We ran HSEsol on ordered Rb0.8K0.2H [R-3m, No. 166] and found that its calculated minimum direct band gap is 3.823 eV.

We ran WC on SnPbTeSe [Pmm2, No. 25] (-1.5% uniaxial strain parallel to [100]) and found that its calculated band-gap energy is 0.00 eV.

We ran DFT (LDA) on MgGeO3 [P4mm, No. 99] (remark: doubtful) and found that its directionally averaged hole effective mass (harmonic mean) is 1.216 mₑ.

When Si4CSn3 [Pmm2] (-2% biaxial strain in the (001) plane) is calculated with hybrid DFT (HSE06), the density of states within about 0.2 eV of the Fermi energy is 0.046 states/eV per atom.